DFT results

Task: estimate the HSE result for AuK5P2 (P6_3/mmc).
Answer: theoretical band gap 1.2 eV

Task: estimate the r²SCAN+rVV10 result for Cs4AsI (I4_1/amd).
Answer: volume 55 A^3/atom

Task: estimate the r²SCAN result for Ti2Ge3O10 (P1).
Answer: theoretical smallest direct gap 2.14 eV

Task: estimate the GGA-PBE result for Be3K2SiAs4 (C222).
Answer: density ρ 3.45 g cm⁻³, energy relative to competing phases -20 meV per atom and cohesive energy 3.28 eV atom⁻¹